DFT results

Q: What does rev-vdW-DF2 give for Mg_5 on clean α-Al$_{2}$O$_{3}$(0001) (unreacted with the surface) (remark: the same calculation in r2SCAN+rVV10 missed its lab check)?
A: The energy of the heaped or upright form less the flat-lying form is 0.40 eV.

Task: estimate the HSE06+D3(BJ)//r2SCAN+rVV10 result for indium cluster (n = 4) on a monolayer WSe$_{2}$ support (unreacted with the surface) (remark: the same calculation in r2SCAN+rVV10 missed its lab check; the program warned about an electronic state).
Answer: energy of the heaped or upright form less the flat-lying form 0.74 eV

Q: What does r2SCAN+rVV10 give for Nb4/Cu(111) (unreacted with the surface) (remark: this method missed its lab check)?
A: The energy of the heaped or upright form less the flat-lying form is 1.21 eV.

Task: estimate the r2SCAN+rVV10 result for Co_4 on clean MgO(100) (unreacted with the surface) (remark: this method missed its lab check; the flat form isn't level).
Answer: energy of the heaped or upright form less the flat-lying form -0.42 eV

Task: estimate the rev-vdW-DF2 result for a 2-atom rhodium cluster adsorbed on the α-cristobalite SiO$_{2}$(101) surface bearing 2.4 trimethylsiloxy and 2.4 OH groups per nm² (unreacted with the surface) (remark: the same calculation in r2SCAN+rVV10 missed its lab check; may include a change of the surface itself; an atom lies within the surface; rests on an intact structure that is metastable against reacting with the surface; the flat form isn't level).
Answer: energy of the heaped or upright form less the flat-lying form 0.78 eV

Q: What does GGA-PBEsol give for Pd6/Ta(110) (unreacted with the surface) (remark: the same calculation in r2SCAN+rVV10 missed its lab check)?
A: The energy of the heaped or upright form less the flat-lying form is 2.18 eV.

Q: What does GGA-PBEsol give for nickel cluster (n = 5) on a graphene support (unreacted with the surface) (remark: the same calculation in r2SCAN+rVV10 missed its lab check)?
A: The energy of the heaped or upright form less the flat-lying form is -0.93 eV.

Q: What does RPBE give for Bi6/Ru(0001) (unreacted with the surface) (remark: the same calculation in r2SCAN+rVV10 missed its lab check; a larger cell may hold a lower, longer shape)?
A: The energy of the heaped or upright form less the flat-lying form is 4.30 eV.

Q: What does RPBE give for Ag_2/c-TaN(100) (clean surface, distorted cubic substrate) (unreacted with the surface) (remark: the same calculation in r2SCAN+rVV10 missed its lab check; a soft, vacancy-free slab, unlike the real crystal)?
A: The energy of the heaped or upright form less the flat-lying form is 0.64 eV.

Q: What does r2SCAN+rVV10 give for a 4-atom Mo cluster on Ti(0001) (unreacted with the surface) (remark: this method missed its lab check; rests on an intact structure that is metastable against reacting with the surface; the slab's magnetism may be an artefact)?
A: The energy of the heaped or upright form less the flat-lying form is 1.48 eV.

Q: What does rev-vdW-DF2 give for a 4-atom Al cluster on bare monoclinic HfO2(-111) (unreacted with the surface) (remark: the same calculation in r2SCAN+rVV10 missed its lab check)?
A: The energy of the heaped or upright form less the flat-lying form is 0.45 eV.

Task: estimate the RPBE result for Ir5/W(110) (unreacted with the surface) (remark: the same calculation in r2SCAN+rVV10 missed its lab check).
Answer: energy of the heaped or upright form less the flat-lying form 3.15 eV

Q: What does HSE06+D3(BJ)//r2SCAN+rVV10 give for a 6-atom Ni cluster on bare GaN(10-10) (unreacted with the surface) (remark: the same calculation in r2SCAN+rVV10 missed its lab check; the program warned about an electronic state; the flat form isn't level)?
A: The energy of the heaped or upright form less the flat-lying form is 0.22 eV.

Q: What does GGA-PBEsol give for Ti6/Al(111) (unreacted with the surface) (remark: the same calculation in r2SCAN+rVV10 missed its lab check; a larger cell may hold a lower, longer shape; rests on an intact structure that is metastable against reacting with the surface)?
A: The energy of the heaped or upright form less the flat-lying form is 0.54 eV.

Q: What does RPBE give for a supported Ag_6 cluster on bare TiN(111), Ti-terminated (unreacted with the surface) (remark: the same calculation in r2SCAN+rVV10 missed its lab check; a larger cell may hold a lower, longer shape; the slab's magnetism may be an artefact)?
A: The energy of the heaped or upright form less the flat-lying form is 0.89 eV.

Q: What does GGA-PBEsol give for a 4-atom Rh cluster on bare TaC(100) (unreacted with the surface) (remark: the same calculation in r2SCAN+rVV10 missed its lab check)?
A: The energy of the heaped or upright form less the flat-lying form is 0.88 eV.